When a Ga atom (bonded to 4 O; 3.72 Å from the defect) at interstitial H (charge +1; as a hydroxyl; nearest metals Ga at 2.4 Å, Ga at 2.6 Å, Ga at 2.7 Å, In at 2.8 Å and In at 2.9 Å) in amorphous indium gallium oxide with an atomic In:Ga ratio of 1:5 is calculated with LAK on r²SCAN geometries (remark: such values missed their lab check; a learned potential made the glass), the quadrupole coupling C_Q of ⁷¹Ga is 32.5 MHz. When a Ga atom (bonded to 4 O at 1.82 to 1.87 Å) in amorphous Ga-Zn oxide (Ga:Zn = 2:1) (defect-free, quenched sample 3) is calculated with LAK on r²SCAN geometries (remark: such values missed their lab check; a learned potential made the glass), the quadrupole coupling C_Q of ⁷¹Ga is -11.3 MHz. When a Ga atom (bonded to 4 O; 2.51 Å from the defect) at an O vacancy (charge +2; the missing O was bonded to 3 Ga; nearest metals Ga at 2.1 Å, Ga at 2.4 Å, Ga at 2.5 Å, In at 3.2 Å and Ga at 3.3 Å) in amorphous indium gallium oxide with an atomic In:Ga ratio of 1:2 is calculated with HSE06 on r²SCAN geometries (remark: such values missed their lab check; a learned potential made the glass; the sign means little, as η is near 1), the quadrupole coupling C_Q of ⁷¹Ga is 8.5 MHz.